Calculations on La2PbSnO6 (R3, rhombohedral) with vdW-DF yield a volume of 18 Å³/atom.

Calculations on TiPo(10-10) surface (P6_3/mmc, hexagonal) (film thickness 9.7 Å) with PBEsol yield a work function of 3.8 eV.

Calculations on Ca2GaSi (Amm2, orthorhombic) with MS-B86bl yield a density of states within about 0.2 eV of the Fermi level of 0.289 states/eV per atom and a mean Fermi velocity of 4.572 10⁵ m/s.

With PBEsol, we obtain for CoGa2 (Fddd, orthorhombic) a volume of 14 Å³/atom.

Calculations on PdNi4Cu4 (I4/mmm) with HSE06 yield a density of states within about 0.2 eV of the Fermi level of 0.358 states/eV per atom, a spin polarisation near the Fermi level of -34.94 % and a largest spin moment on one atom of 0.761 μB.

With rVV10, we obtain for a substitutional Ga impurity at the Be site (GaBe) in Be2Cl3I (Cm, monoclinic) (sublattice concentration 1/12) a net spin moment of the cell of 1 μB and a largest spin moment on one atom of 0.290 μB.

Calculations on Na2BiInSe4 (P2/m, monoclinic) with HSE06 yield a calculated widest gap near the Fermi level of 1.268 eV and a calculated gap between filled and empty levels of 1.268 eV.

Calculations on CaNi3CuAg (Amm2, orthorhombic) with r2SCAN yield a density of states within about 0.4 eV of the Fermi level of 0.965 states/eV per atom and an energy of mixing from CaNi3Cu2 and CaNi3Ag2 in the P6/mmm structure of 17.76 meV/atom.